Computed values

1. SrZn2F6 (C2/m), (010) surface, 6.0 Å film: r2SCAN+SOC calculated band gap 5.23 eV
2. Ag8Al (I4/mmm): HISS calculated band gap 0.00 eV